Formula  Case  Theory  Remark  Monolayer thickness (from the uncoated surface's top atom to the molecules', not counting H) [Å]
bare (-111) surface of the monoclinic polymorph of ZrO2  ordered monolayer of the amine C4H11N (R-NH2 → RNH2*, R = butyl), coverage 4.51 molecules nm⁻², 2 per surface cell  rev-vdW-DF2  this kind of calculation missed its lab check  5.8
clean Ru(0001)  ordered monolayer of the phosphonic acid C4H11O3P (R-PO(OH)2 → RPO3* + H2, R = butyl), coverage 4.54 molecules nm⁻², 2 per surface cell  rev-vdW-DF2  this kind of calculation missed its lab check  7.0